AgNi2S3 (P-3m1) / DFT (r2SCAN) / interband ε$_{2}$ at 0.5 eV 36 / interband ε$_{2}$ at 0.75 eV 21 / interband ε$_{2}$ at 1 eV 16 / interband ε$_{2}$ at 1.25 eV 15 / interband ε$_{2}$ at 1.5 eV 15 / interband ε$_{2}$ at 2 eV 21
hexagonal Pb$_{2}$I$_{3}$Br (P6$_{3}$mc) / hybrid DFT (HSE06) / theoretical E$_{g}$^dir 2.96 eV / theoretical band gap including spin-orbit coupling 2.15 eV / theoretical smallest same-k valence-to-conduction gap with SOC 2.15 eV
hexagonal Eu$_{3}$N$_{2}$Cl (P6$_{3}$/mmc) / hybrid DFT (HSE06) / theoretical bandgap energy 0.34 eV
trigonal Mg$_{2}$Ga$_{2}$Te$_{5}$ (P$\bar{3}$m1) / r²SCAN+rVV10 / dE_g/dP 76.3 meV/GPa / theoretical dE_g/d ln V -2.37 eV / theoretical a$_{V}$ (lowest direct gap) -2.33 eV / hydrostatic bulk modulus 31.1 GPa